At the HSE level, GeRuSi (001) [P4/nmm, #129] (thickness t = 16.1 Å) shows a vacuum work function of 4.8 eV.
According to GGA-PBEsol, a neutral selenium monovacancy (V_Se) (site 4 of 4) in a sheet of Hf3Se8Ti (calculated in a cell of 36 atoms) has a vacuum work function of 5.0 eV.
According to HSEsol, the (110) surface of Ti2PdCu2 [P4/nmm] (4.5 Å film) has a vacuum work function of 4.3 eV.
At the GGA-PBEsol level, a (11-20)-oriented film of C2TaW (slab thickness of about 7 Å) shows a vacuum work function of 4.4 eV.
According to HSE, GaMg3 (111) [Pm-3m, #221] (thickness t = 7.5 Å) has a vacuum work function of 3.9 eV.
At the r2SCAN+D3(BJ)-ATM level, Bi2PdY6 (10-10) [P-62m, #189] (thickness t = 7.2 Å) shows a vacuum work function of 3.1 eV.
According to vdW-DF2, IO5Sr2 (001) [C2, #5] (thickness t = 5.6 Å) has a vacuum work function of 3.4 eV.
At the GGA-PBEsol level, Al3La2MgPt2 (010) [Cm, #8] (thickness t = 10.8 Å) shows a vacuum work function of 3.7 eV.
At the GGA-PBEsol level, NiPt2W (100) [I4/mmm, #139] (thickness t = 7.6 Å) shows a vacuum work function of 5.5 eV.
At the HSE03 level, the (010) surface of PtNi2Cu3 [Cm] (7.8 Å film) (remark: doubtful) shows a vacuum work function of 4.3 eV.
At the r²SCAN level, HfPo (11-20) [P63/mmc, #194] (thickness t = 5.6 Å) shows a vacuum work function of 3.7 eV.
At the HSE level, NiSe4Y5 (100) [I4/m, #87] (thickness t = 8.9 Å) shows a vacuum work function of 2.7 eV.